Calculated properties

TiMo2VS8 [P3m1], Se_S (site 2 of 8), 1 of 24 replaced by vdW-DF2 => DOS near EF (about ±0.4 eV) 0.280 states/eV per atom, spin polarization P close to the Fermi level -18.96 %, net μ_spin per cell 2.798 μB, maximum spin magnetic moment on a single atom 0.940 μB
Nb2Ru [I4/mmm], neutral N interstitial, 27-atom cell by SOGGA => DOS near EF (about ±0.4 eV) 0.837 states/eV per atom
HfZr2TaN4 [P-6m2], neutral Hf_Ta, 32-atom supercell by r²SCAN => DOS near EF (about ±0.4 eV) 0.303 states/eV per atom
Ti3Co2Cu3 [P-62m] by TASK => DOS near EF (about ±0.4 eV) 0.566 states/eV per atom
CoNiAl6 [P-6m2] by GGA-PBEsol => DOS near EF (about ±0.4 eV) 0.344 states/eV per atom
CuSnSb [P3m1] by r²SCAN => DOS near EF (about ±0.4 eV) 0.397 states/eV per atom
CeSn3S8 [Pm-3m] by DFT-LDA => DOS near EF (about ±0.4 eV) 0.913 states/eV per atom
Y4AsPSe2 [P2/m], neutral Y vacancy (next to 1 As, 2 P and 3 Se), 32-atom cell by GGA-PBEsol => DOS near EF (about ±0.4 eV) 0.268 states/eV per atom
MgSc2In [Fm-3m], Zn_Mg, 1 of 8 replaced by HSE => DOS near EF (about ±0.4 eV) 0.570 states/eV per atom
Pt2Al3 [P-3m1] by r²SCAN => DOS near EF (about ±0.4 eV) 0.177 states/eV per atom
HfPdSn [P6_3mc], Sc_Hf, 1 of 12 replaced by GGA-PBEsol => DOS near EF (about ±0.4 eV) 0.256 states/eV per atom
SrAu3Ag2 [P6/mmm], neutral V_Sr, 36-atom supercell by rev-vdW-DF2 (remark: doubtful) => DOS near EF (about ±0.4 eV) 0.340 states/eV per atom
Ca2Cu3Zn [Fmmm], neutral Zn_Cu (site 1 of 2), 36-atom supercell by r²SCAN => DOS near EF (about ±0.4 eV) 0.442 states/eV per atom
Ti3GaC [Pm-3m], neutral Ga vacancy, 40-atom cell by r²SCAN+SOC => DOS near EF (about ±0.4 eV) 0.672 states/eV per atom
YScPd4Cu2 [Cmmm] by BEEF-vdW => DOS near EF (about ±0.4 eV) 0.329 states/eV per atom
1T-PtTe2, Nb_Pt, 16.7% Nb-doped by HSE => DOS near EF (about ±0.4 eV) 0.249 states/eV per atom